DFT results

compound  space group  functional  remark  highest optical phonon frequency at Γ [1/cm]
La3Se4Br  C2/m  SevenNet-l3i5 (machine-learned potential)  without LO-TO splitting  204